First-principles data

[HISS] zinc-blende GaAs (space group F-43m), Os on Ga's site, net spin 0 μB at charge +1 and 1 μB at charge 0 (remark: such barriers missed their lab check, and real ones can be far lower): Marcus capture barrier (electron capture at charge +1) = 0.73 eV, classical capture barrier from the configuration-coordinate curves (hole capture at charge 0) = 0.68 eV, Marcus capture barrier (hole capture at charge 0) = 0.56 eV
[ωB97M-V/SMD//B3LYP-D4] aqueous reaction Si(OH)3-NHSiH3 + OH⁻ (Si–N scission, SiN_x cluster model), 6 further explicit waters, etchant at 1 mol/L, associative path (remark: this method missed its lab check): electronic energy of the product complex relative to the separated reactants = -109.8 kJ/mol
[rev-vdW-DF2] pristine (-111) facet of monoclinic-phase ZrO2, ordered monolayer of the phosphonic acid C12H24F3O3P (R-PO(OH)2 → RPO3H* + H*, R = 12,12,12-trifluorododecyl, H* on a surface anion), 2.25 molecules per nm², 1 per cell (remark: not checked against measurements; protons moved, so the layer isn't quite the equation's product): reaction energy per molecule (from the uncoated surface and the gas, negative if favourable) = -4.19 eV, reaction energy per area (from the uncoated surface and the gas, negative if favourable) = -9.5 eV/nm²
[RPBE//rev-vdW-DF2] the reaction CH3CH2CH2C* → CH3CH2CHC* + H* on Ir(100) (remark: not checked against measurements): reaction energy (each species adsorbed separately) = 0.04 eV
[r2SCAN] amorphous In-Ga-Zn oxide (In:Ga:Zn = 1:4:1), In atom (bonded to 6 O; 3.41 Å from the defect) at an O vacancy holding one H (charge +1; as H on metal; the missing O was bonded to 1 In and 2 Ga; nearest metals Ga at 2.0 Å, In at 2.1 Å, Ga at 2.2 Å, Ga at 3.1 Å and In at 3.6 Å) (remark: such values missed their lab check, which had only other elements; a learned potential made the glass): quadrupole coupling C_Q of ¹¹⁵In = -113 MHz, field-gradient asymmetry η = 0.83
[r²SCAN ΔSCF] amorphous ternary oxide containing gallium and zinc in a mole ratio of 1 to 1, O atom (neighbours Ga at 1.88 Å (which has 4 O), Zn at 1.97 Å (4 O), Ga at 2.00 Å (6 O)), defect-free, quenched sample 7 (remark: not checked against measurements; a learned potential made the glass): core-level O 1s binding-energy shift (relative to its element's mean in the defect-free film) = -0.10 eV
[TASK] interstitial oxygen near the interface between amorphous ZrO2 and the underlying amorphous SiO2, 0.6 Å into the amorphous ZrO2 from interface 1, bonded to 2 O at charge +2, bonded to 2 Si + 1 Zr at charge -2 (remark: one site in one model; the defect moves or rebonds away from this site; its depth differs with its charge; the same calculation in HSE06 missed its lab check): effective correlation energy U (charge +1) = 1.58 eV
[DD-r²SCAN] beta-silicon carbide, Mn incorporated on the Si sublattice, net spin 4 μB at charge -1 and 5 μB at charge -2 (remark: the carrier changes its orbital on the way; such barriers missed their lab check, and real ones can be far lower): classical capture barrier from the configuration-coordinate curves (electron capture at charge -1) = 0.00 eV, Marcus capture barrier (electron capture at charge -1) = 0.00 eV
[DD-PBE0 on HSE06 geometries] ordered Hf0.5Zr0.5O2 (space group Pc), complex formed by a H interstitial defect and Sr incorporated on the Hf sublattice, polar orthorhombic phase, Hf and Zr in alternate (001) planes, charge 0, spin 1/2, about C1 symmetry, nucleus: H with 1 O at 0.97 Å, 1 Zr at 2.42 Å, 1 Hf at 2.43 Å and 1 Sr at 2.81 Å, part of the defect, 3.95 Å from the atom with the most spin (remark: this charge is never the stable one): isotropic ¹H hyperfine coupling a = -0.04 MHz, axial ¹H hyperfine coupling b (A∥ = a + 2b) = 0.92 MHz, net spin on the atom (in its Voronoi cell) = 0.000 electrons
[r²SCAN+rVV10] hydroxylated (101) face of α-cristobalite SiO2 with 4.9 OH nm⁻² present as single silanols, band of the O-H stretch of weakly hydrogen-bonded OH bonded to Si (the higher in wavenumber of 2 such; 3 modes per cell) at the reacting site before the step O-H* + HfCp2Cl2 → O-Hf(C5H5)2Cl* + HCl, 1.6 nm² cell (remark: such values missed their lab check in r2SCAN+rVV10): harmonic wavenumber (intensity-weighted mean) = 3773 cm-1, harmonic wavenumber with D in place of H = 2747 cm-1
[r²SCAN ΔSCF on r²SCAN+rVV10 geometries] dimerized Si(100) (2×1) with a monolayer of Cl, one on each dimer atom, O atom (bonded to 2 Si of the surface) of reacted SOCl2 (split into Cl2S (with no bond to the surface) and O (on Si)), coverage 0.85 per nm² (remark: its lab check passed, but had no case like this; other products may be lower): core-level O 1s binding energy (from the vacuum level of the adsorbate-free surface, calibrated to one measured line) = 537.02 eV
[harmonic transition-state theory on RPBE//rev-vdW-DF2] reaction CoCp(CO)2* → Co(CO)2* + (Cp)* on Si-terminated CoSi2(111) precovered with 3.4 (Cp) per nm², 1.49 nm² cell (remark: the barrier may be far too high, as the path may not begin at the reactant's lowest pose; the layer rearranges into a higher form than its reference, and a lower one may exist; the search may have missed a lower arrangement of the layer; DFT didn't follow the whole path; may be too fast, as any rise to the separated fragments isn't counted; the reactant is unbound in this method, so this means little): log10 of the forward rate constant in s⁻¹ (200 °C) = -17.5, log10 of the forward rate constant in s⁻¹ (300 °C) = -12.3, log10 of the forward rate constant in s⁻¹ (400 °C) = -8.7
[HSE06] α-alumina, complex formed by N incorporated on the O sublattice and Mg incorporated on the Al sublattice, charge -1, spin 1/2, about C1 symmetry, nucleus: Mg with 5 O at 1.93 to 2.12 Å and 1 N at 2.18 Å, part of the defect, 2.18 Å from the atom with the most spin (remark: the isotropic part lacks core polarization): principal ²⁵Mg hyperfine value (smallest in size) = -2.22 MHz, principal ²⁵Mg hyperfine value (middle in size) = -2.24 MHz, principal ²⁵Mg hyperfine value (largest in size) = -6.08 MHz
[r2SCAN] amorphous ternary oxide containing indium and gallium in a mole ratio of 1 to 2, Ga atom (bonded to 4 O; 2.48 Å from the defect) at interstitial H (charge -1; as a hydroxyl; nearest metals Ga at 2.4 Å, Ga at 2.5 Å, Ga at 2.8 Å, In at 2.9 Å and In at 3.2 Å) (remark: not checked against measurements; a learned potential made the glass; metals trap two of the electrons, and in HSE06 such forms are almost never as stable as charge +1; includes a lasting rearrangement of the glass; without the cell's charged background, about 0.2 eV higher per unit of positive charge; with the core hole its sign may differ): initial-state Ga 1s binding-energy shift (relative to its element's mean in the defect-free film) = -0.48 eV, initial-state Ga 1s binding-energy shift (relative to the same atom without the defect) = -0.03 eV
[r²SCAN-D4/SMD//B3LYP-D4] the aqueous oxidation of the Ge-Si bond of GeH2F-SiH3 (a cluster model of SiGe) by H2O2, 3 further explicit waters, etchant at 1 mol/L, multistep oxidation (remark: this method missed its lab check; in ωB97M-V/SMD it lies below a neighboring minimum, so is no barrier from that side): Gibbs energy of the first transition state relative to the separated reactants (Si-O forms and H transfer, 25 °C) = 53.0 kJ/mol
[rev-vdW-DF2] the transition state for diffusion of N into the Ni/Si-terminated NiSi(010) surface, axes b < a < c, 1.7 N atoms/nm², between its most stable site on the surface and that up to 2.15 Å deep (remark: a whole plane shifted sideways, so it may depend on the slab's size): largest displacement of a host atom = 1.39 Å, strain energy of the host lattice = 2.02 eV
[HISS] bixbyite yttrium oxide, Cl incorporated on the O sublattice, net spin 1 μB at charge 0 and 2 μB at charge -1 (remark: this method missed its lab check): transition level above valence band (0/-1) = 5.86 eV, transition level below conduction band (0/-1) = 0.56 eV
[HSE06] interstitial O near the interface of HfO2/SiO2 on Si(110), 3.5 Å into the amorphous HfO2 from interface 3, the second interface of SiO2 with HfO2, bonded to 1 Hf + 1 Si at charge 0, bonded to 2 Hf + 1 Si at charge -2 (remark: one site in one model; the defect moves or rebonds away from this site): net spin moment (charge state 0) = 0.00 μB, length of the O atom's shortest bond, to Si (charge state 0) = 1.621 Å, intrinsic atomic orbital (IAO) charge of the O atom (charge state 0) = -0.83 e
[r2SCAN] an extra Ti atom in amorphous HfAl2O5, charge +4, mean over cells (remark: not checked against measurements; a learned potential made the glass; a lower path may be missing): barrier to migrate 10 Å from its lowest site = 4.95 eV
[HSE06 (relaxed in HSE06)] V_O in low-density a-InGaZnO4 (4.75 g/cm³), 168-atom sample no. 8 (remark: a learned potential made the glass; not checked against measurements; corrected for the glass's own relaxation; a lower path may be missing): long-range migration barrier from the deepest site (charge +2) = 1.37 eV
[r²SCAN+rVV10//rev-vdW-DF2] CH2CHCH on the Ni-terminated (100) surface of δ-Ni2Si (axes b < a < c) bearing 11.5 Si atoms per nm², 1.05 nm² cell (remark: the same calculation in rev-vdW-DF2 missed its lab check on clean surfaces; the surface itself rearranges): formation energy (against CH4(g) and H2(g)) = 2.52 eV, change in adsorption energy from the clean surface (positive if weaker) = -0.53 eV
[r2SCAN] S replacing Si at the NiSi2(111)/TiN(111) coincidence interface (Si-terminated NiSi2, N-terminated TiN), one solute atom per 0.88 nm², matched at 7:12 surface cells, rotated by 10.9°, TiN strained by -2.8% and -2.8% (remark: not checked against measurements; an idealized interface, with no sites tried inside the TiN): segregation energy from a substitutional site in bulk NiSi2 (negative if bound) (most stable site) = -1.29 eV
[r2SCAN] amorphous In-Ga-Zn oxide (In:Ga:Zn = 3:2:1), O atom (bonded to 1 In, 1 Ga and 1 Zn; to 2 In and 2 Zn without the defect; 3.18 Å from the defect) at an O vacancy (charge +2; the missing O was bonded to 1 In and 2 Ga; nearest metals In at 1.9 Å, Ga at 2.2 Å, Ga at 2.7 Å, Ga at 3.4 Å and Ga at 3.5 Å) (remark: such values missed their lab check; a learned potential made the glass; includes a lasting rearrangement of the glass): quadrupole coupling C_Q of ¹⁷O = 4.85 MHz, field-gradient asymmetry η = 0.78
[r2SCAN] amorphous In-Ga-Zn oxide (In:Ga:Zn = 3:1:2), O atom (bonded to 4 In; 3.21 Å from the defect) at interstitial H (charge +1; as a hydroxyl; nearest metals Zn at 2.5 Å, In at 2.5 Å, In at 2.8 Å, In at 2.9 Å and Ga at 2.9 Å) (remark: not checked against measurements; a learned potential made the glass; without the cell's charged background, about 0.2 eV higher per unit of positive charge; with the core hole its sign may differ): initial-state O 1s binding-energy shift (relative to its element's mean in the defect-free film) = 0.33 eV, initial-state O 1s binding-energy shift (relative to the same atom without the defect) = -0.06 eV
[PW6B95-D3(BJ)//ωB97X-D3(BJ)] reactant complex of the gas-phase reaction Ru(dmpd)2 + Si(OH)(NH2)3 → Ru(OSi(NH2)3)(dmpd) + Hdmpd, singlet; second reactant: a molecular model of a silanol on nitride; surface modeled: silicon nitride; Hdmpd: 2,4-dimethyl-1,3-pentadiene, dmpd: 2,4-dimethylpentadienyl (remark: not checked against measurements): enthalpy at 298 K relative to the separated reactants = -23.9 kJ/mol
[PBEsol on rescaled r²SCAN geometries] Nb (space group Im-3m), F trapped at a vacancy, F next to 5 Nb, including the vacancy's formation, F taken from F2 gas (remark: not checked against measurements): solution energy (without zero-point energy) = -0.65 eV, solution energy (with zero-point energy from r2SCAN) = -0.64 eV
[optB88-vdW//rev-vdW-DF2] the reaction SiHCl3* → SiHCl2* + Cl* on Co/Si-terminated CoSi(100) precovered with 1.9 (EtCp) per nm², 1.56 nm² cell (remark: the same calculation in rev-vdW-DF2 missed its lab check on clean surfaces' barriers; any barrier to entering the layer is left out; DFT didn't follow the whole path): energy of the transition state relative to the gas-phase reactant = -0.49 eV
[HSE06+D3(BJ)//r²SCAN+rVV10] Pt_4 on bare wz-ZnO(10-10), lowest form found, unreacted with the surface (remark: the same calculation in r2SCAN+rVV10 missed its lab check; the intact adatom is only metastable; rests on an intact structure that is metastable against reacting with the surface): binding energy per atom against isolated adatoms (positive if bound) = 1.11 eV
[harmonic transition-state theory on RPBE//rev-vdW-DF2] reaction Ti(CH3CH(CH3)O)* → Ti(CH3CH(CH2)O)* + H* on Si/Ti-terminated C54-TiSi2(131) (axes a < b < c) (remark: the barrier may be too low, as DFT didn't follow the whole path): log10 of the forward rate constant in s⁻¹ (200 °C) = 6.6, log10 of the forward rate constant in s⁻¹ (300 °C) = 7.6, log10 of the forward rate constant in s⁻¹ (400 °C) = 8.3, log10 of the backward rate constant in s⁻¹ (300 °C, per site at unit coverages) = 10.1
[PBEsol on r²SCAN geometries] Si on Zr's site in amorphous ZrB2, mean over sites (remark: not checked against measurements; a learned potential made the glass; some hops differ from the host atom's; only 2 sites gave a value; sites were chosen for an easy hop of the host's atom): activation energy of the vacancy hop relative to Zr's own (barrier difference less binding) = -0.73 eV
[r²SCAN+rVV10 on rescaled r²SCAN geometries] tantalum nitride (TaN) (space group P-62m), P interstitial defect, most stable site, P taken from PH3 with release of H2 (remark: not checked against measurements; the small cell strains the interstitial, raising its energy): solution energy (without zero-point energy) = 4.69 eV, solution energy (with zero-point energy from r2SCAN) = 4.54 eV
[LDA] wurtzite-type GaN with calcium substituted on 16.7% and silicon on 16.7% of the cation sites, (0001) film at 0% biaxial strain, one quasi-random Ga32Ca8Si8N48 cell (remark: not checked against measurements): lattice constant a = 3.207 Å, lattice constant c = 5.162 Å